Simulation summary

Hf0.5Zr0.5O2 + 3.12 at.% Sr (cation basis), orthorhombic Pbca, antipolar, with 1.56% of O sites empty to balance the dopant charge, epitaxially strained to the (001) plane of the polar phase at 0% biaxial strain, in its own lowest-energy orientation, single Zr16Hf15SrO63 SQS by r2SCAN+rVV10 => effective coordination number (ECN) of Sr 6.4, average bond distance of Sr to its bonded neighbors 2.464 Å, effective coordination number (ECN) of Hf 6.7, average bond distance of Hf to its bonded neighbors 2.130 Å, effective coordination number (ECN) of Zr 6.7, average bond distance of Zr to its bonded neighbors 2.148 Å